Ru2SeS3 (space group P2_1)
functional: DFT-r2SCAN
shortest S–S bond length: 2.24 Å
nearest-neighbour bond length d(Se–S): 2.30 Å
nearest-neighbour bond length d(Ru–S): 2.34 Å

Y4ZrIr5 (space group P4/mmm)
functional: DFT-r2SCAN
unscreened free-carrier plasma energy ħω_p: 4.20 eV
minimum unscreened plasma energy over polarizations: 3.37 eV
ħω of the lowest plasmon: 11.74 eV
−Re(ε)/Im(ε) at a wavelength of 633 nm: 0.51
opaque-surface solar absorptance α_sol: 39 %
luminous transmittance of a 10 nm thick film: 41 %

Ti4InAlN2 (space group P-6m2)
functional: DFT-r2SCAN
EFG tensor eigenvalue Vzz for In: -21.1 ×10²¹ V/m²
In quadrupolar asymmetry parameter ηQ: 0.00
size of the In NMR quadrupolar coupling CQ: 395 MHz
highest NQR transition frequency for In: 65.8 MHz
EFG tensor eigenvalue Vzz for Al: -4.25 ×10²¹ V/m²
Al quadrupolar asymmetry parameter ηQ: 0.00

HfZr2FeRh2Al3 (space group Amm2)
functional: DFT-r2SCAN
remark: metallic, and in good metals electrons carry most of the heat
ratio of bulk to shear moduli (K/G): 2.60
compressional wave velocity: 5.32 km s⁻¹
S-wave velocity VS: 2.69 km s⁻¹
average acoustic velocity: 3.01 km s⁻¹
Debye temp.: 351 K
lower limit of lattice thermal conductivity: 0.91 W/m-K